MS0 run on wurtzite CdTe, mercury dopant on a cadmium site (Hg_Cd), 1 in every 18 substituted (remark: doubtful: it includes the strain energy of another functional's geometry) finished: substitution energy = 0.47 eV
r²SCAN run on Ti6MoCu (space group I4/mmm), (100) surface plane, 10.7 Å thick film finished: work function = 4.11 eV
SCAN run on Zr3O2 (space group R-3c) (remark: doubtful: it includes the strain energy of another functional's geometry) finished: formation energy = -2.36 eV/atom
mBEEF run on Hf6TiN7 (space group R-3), neutral vacant nitrogen site (Va_N) (next to 6 Hf), relative to the pure elements, supercell of 28 atoms (remark: doubtful: it includes the strain energy of another functional's geometry) finished: formation energy = 3.40 eV
PET-MAD-S 1.6 (machine-learned potential) run on Y2Pd5PtSi (space group Cm) finished: volume = 17.6 Å³/atom
PBEsol run on Ba4Sr3Ca2 (space group C2/m), (010) surface plane, 6.7 Å thick film finished: work function = 2.52 eV
SG4 run on Hf5In2 (space group P-1), Ga substituting for In, 1 in 8 (remark: doubtful: it includes the strain energy of another functional's geometry) finished: substitution energy = -0.22 eV
r²SCAN run on WIrRhAl (space group I4/mmm) finished: formation energy = -0.66 eV/atom